Simulation summary

* low-density amorphous InGaZnO4 (4.75 g/cm³), Zn atom (bonded to 4 O; 2.70 Å from the defect) at interstitial H (charge +1; as a hydroxyl; nearest metals Ga at 2.4 Å, Zn at 2.5 Å, Zn at 2.7 Å, Zn at 2.7 Å and Zn at 3.2 Å): HSE06 on r²SCAN geometries (remark: such values missed their lab check; a learned potential made the glass) electric quadrupole interaction constant C_Q(⁶⁷Zn) 29.1 MHz